{"formula": "Ga3PAs2", "sg": "Imm2", "xc": "r²SCAN", "theoretical Eg^dir [eV]": 1.366}